Computed values

Within r2SCAN+rVV10, TaNi<sub>3</sub>(010) on Li<sub>2</sub>AgSb(110) is found to have a shortest interatomic distance across the interface of 2.39 Å and a dipole potential step across the interface of 0.69 eV.
Pnma SrCaSi(100) on Fd-3m Si(111) was studied in r2SCAN+rVV10, where its shortest interatomic distance across the interface equals 2.51 Å.